Simulation summary

When a neutral Be atom on Al's site in bare AlN(10-10) (1.23 nm² cell) is calculated with rev-vdW-DF2//r²SCAN+rVV10 (remark: r2SCAN+rVV10 missed its lab check; a carrier lies partly on the slab's underside; includes a rearrangement of the surface; may include the trapping of the dopant's carrier), the segregation energy from the sixth atomic layer to the second atomic layer (negative if favourable) is -0.35 eV and the segregation energy from the sixth atomic layer to the fourth atomic layer (negative if favourable) is -0.09 eV.